Calculated properties

Calculations on Au2AgSn (P4/mmm) with HSE06 yield a DOS near EF (about ±0.4 eV) of 0.259 states/eV per atom.
With BEEF-vdW, we obtain for NbMoSn₂S₈ (Pmm2) a DOS near EF (about ±0.4 eV) of 0.487 states/eV per atom.
With OFR2, we obtain for CrNi₂Rh (P4/mmm) a DOS near EF (about ±0.4 eV) of 1.199 states/eV per atom, a degree of spin polarisation around EF of 48.73 % and a maximum atom-resolved spin moment of 2.184 μB.
With r²SCAN, we obtain for CaPt3B (Pm) a DOS near EF (about ±0.4 eV) of 0.326 states/eV per atom.
With HSE06, we obtain for Zn substituting for Pd (site 1 of 3) in Pd3Al (P4/mbm) (1 in 24) a DOS near EF (about ±0.4 eV) of 0.314 states/eV per atom.
Calculations on the S_{Se} (q = 0) defect (site 3 of 7) in Sn₂Pt₃S₃Se₇ (P3m1) (45-atom cell) with LDA yield a DOS near EF (about ±0.4 eV) of 0.149 states/eV per atom.
Calculations on Ta₂Nb₁₀Sn₃As (Pmmm) with BEEF-vdW yield a DOS near EF (about ±0.4 eV) of 1.014 states/eV per atom.
Calculations on Rh₂Pd₁₃ (P1̄) with OFR2 yield a DOS near EF (about ±0.4 eV) of 1.681 states/eV per atom.